- Ag-decorated Σ5 (210)[001] symmetric tilt GB in face-centred cubic Rh, substitutional at Rh site, 3.1 solute atoms/nm²: DFT (r2SCAN) minimum Ag-Rh internuclear distance 2.83 Å, Bader charge q$_{B}$ of the Ag impurity 0.08 e, segregation-induced normal expansion of the grain boundary, relative to the undecorated boundary 0.08 Å